Ba(ClO4)2·3H2O(10-12) surface (space group P63/m), outermost layer O (out of OH2), subsurface OH (out of ClO3H), ClO2 (out of ClO3H), O, 2 O, 2 H (out of OH2) and Cl, from the bulk band edges by HSE06 -> ionization potential (IP) 9.4 eV
FeHC5O4(11-1) surface (space group C2/m), outermost layer O, subsurface FeHC by r2SCAN -> mean of the two principal surface stresses (tension positive) -0.5 N/m